First-principles data

Sc<sub>2</sub>PdAg (space group Fm-3m, #225) / PBEsol / elastic constant C44 41.70 GPa / Poisson's ratio (Hill average) 0.364 / longitudinal speed of sound in a polycrystal 4.682 km/s / transverse speed of sound in a polycrystal 2.165 km/s / elastic Debye temperature 275.3 K
ZnGa<sub>2</sub>GeO<sub>6</sub> (space group R3, #146) / r2SCAN / volume 9.8 Å³ per atom
Bi-IV (space group Cmce), -1% uniaxial strain along [010] / HSE06 / calculated band gap 0.00 eV; vs observed: Bi (phase not stated): band gap 0.8 eV (monolayer, planar honeycomb bonded to SiC(0001), topologically nontrivial gap)
Bi<sub>2</sub>RuTiO<sub>6</sub> (space group C2/m, #12) / WC / density of states within about 0.2 eV of the Fermi level 0.338 states/eV per atom